DFT results

vapor-phase oxidative addition (OA) step IrCl(CO)3 + HI → IrHClI(CO)3 by ωB97X-D3(BJ) (remark: the path may end in a higher isomer of the product) -> Hirshfeld charge of the iridium atom in the product 0.12 e
gas-phase oxidative addition IrCp + CH3OH → IrH(CH3O)Cp by ωB97X-D3(BJ) -> Hirshfeld charge of the iridium atom in the product 0.17 e